Q: What does r2SCAN+rVV10 give for La4Pd3Te8 (No. 115)?
A: The lightness in the CIE L*a*b* color space is 74, the redness (a*) is -6, the b* (CIELAB color) is 3 and the C* is 7.

Q: What does r²SCAN give for La6Ge3N2 (No. 139)?
A: The lightness in the CIE L*a*b* color space is 69, the redness (a*) is 2, the b* (CIELAB color) is -1 and the C* is 2.

Task: estimate the r²SCAN result for YMg4S5 (No. 139).
Answer: lightness in the CIE L*a*b* color space 39, redness (a*) -3, b* (CIELAB color) -12 and C* 12

Q: What does r2SCAN+rVV10 give for La4BiPSe2 (No. 10)?
A: The lightness in the CIE L*a*b* color space is 60, the redness (a*) is -3, the b* (CIELAB color) is -2 and the C* is 4.

Q: What does r²SCAN give for Sr2Pd6InGe (No. 12)?
A: The lightness in the CIE L*a*b* color space is 77, the redness (a*) is 0.00, the b* (CIELAB color) is -4 and the C* is 4.

Task: estimate the r²SCAN result for YAu2Ga2 (I4/mmm).
Answer: lightness in the CIE L*a*b* color space 79, redness (a*) -3, b* (CIELAB color) -1 and C* 4

Q: What does r²SCAN give for ZrPtZn11 (No. 12)?
A: The lightness in the CIE L*a*b* color space is 79, the redness (a*) is 4, the b* (CIELAB color) is 3 and the C* is 5.

Q: What does r²SCAN give for Y2Ni2SiC (No. 71)?
A: The lightness in the CIE L*a*b* color space is 73, the redness (a*) is -6, the b* (CIELAB color) is 0.00 and the C* is 6.

Q: What does r²SCAN give for Ca6In5Al (No. 65)?
A: The lightness in the CIE L*a*b* color space is 81, the redness (a*) is 10, the b* (CIELAB color) is -1 and the C* is 10.

Task: estimate the r²SCAN result for La2MgIr2 (P4/mbm).
Answer: lightness in the CIE L*a*b* color space 80, redness (a*) 0.00, b* (CIELAB color) 0.00 and C* 0.00

Task: estimate the r²SCAN result for PtAu3In2 (No. 12).
Answer: lightness in the CIE L*a*b* color space 88, redness (a*) 2, b* (CIELAB color) 8 and C* 8

Task: estimate the r²SCAN result for Zr10Ga3Sb3 (P-62m).
Answer: lightness in the CIE L*a*b* color space 78, redness (a*) -3, b* (CIELAB color) 5 and C* 6

Q: What does r²SCAN give for LaCu9Al4 (No. 140)?
A: The lightness in the CIE L*a*b* color space is 80, the redness (a*) is 2, the b* (CIELAB color) is 0.00 and the C* is 2.

Task: estimate the r²SCAN result for VIr3 (No. 59).
Answer: lightness in the CIE L*a*b* color space 85, redness (a*) -1, b* (CIELAB color) -2 and C* 2

Task: estimate the r²SCAN result for PtCu2Ga2 (C2/m).
Answer: lightness in the CIE L*a*b* color space 81, redness (a*) 2, b* (CIELAB color) 1 and C* 2

Q: What does r²SCAN give for Pd6Zn5 (Immm)?
A: The lightness in the CIE L*a*b* color space is 79, the redness (a*) is 3, the b* (CIELAB color) is 2 and the C* is 4.

Task: estimate the r²SCAN result for Sr2Pt4InGe3 (No. 115).
Answer: lightness in the CIE L*a*b* color space 82, redness (a*) -2, b* (CIELAB color) 10 and C* 10

Task: estimate the r2SCAN+rVV10 result for NaCl-type ThSb.
Answer: lightness in the CIE L*a*b* color space 62, redness (a*) -2, b* (CIELAB color) -11 and C* 11

Q: What does r²SCAN give for Cu2PtSi (Immm)?
A: The lightness in the CIE L*a*b* color space is 80, the redness (a*) is 1, the b* (CIELAB color) is 2 and the C* is 2.

Q: What does r²SCAN give for Zr6Zn5Sn (No. 71)?
A: The lightness in the CIE L*a*b* color space is 75, the redness (a*) is 2, the b* (CIELAB color) is 0.00 and the C* is 2.

Q: What does r²SCAN give for PdCu4Ga4 (No. 139)?
A: The lightness in the CIE L*a*b* color space is 86, the redness (a*) is 2, the b* (CIELAB color) is 5 and the C* is 5.

Task: estimate the r²SCAN result for bcc Pd.
Answer: lightness in the CIE L*a*b* color space 87, redness (a*) 2, b* (CIELAB color) 6 and C* 7

Q: What does r²SCAN give for Ti4SnGeN2 (No. 187)?
A: The lightness in the CIE L*a*b* color space is 78, the redness (a*) is -3, the b* (CIELAB color) is 4 and the C* is 5.

Task: estimate the r²SCAN result for Sr3Ga11 (Immm).
Answer: lightness in the CIE L*a*b* color space 83, redness (a*) 0.00, b* (CIELAB color) 0.00 and C* 0.00